We ran rev-vdW-DF2 on a bilayer of GaSe-type GaInS2 (S-Ga-In-S from the bottom) on SnSe2 in AbC CaaC stacking (stacking notation starts at the bottom, capitals mark anions, common in-plane lattice imposed on the layers) (remark: not checked against measurements; sensitive to the choice of valence shells) and found that its energy relative to AbC AbbA stacking is 80.18 meV per unit cell and its vertical separation between the closest atomic planes of neighboring layers is 3.744 angstrom.